| compound | space group | method | computed direct band gap [eV] |
|---|---|---|---|
| hexagonal Cs₄Na₂SbP | P6̄m2 | HSE06 | 0.928 |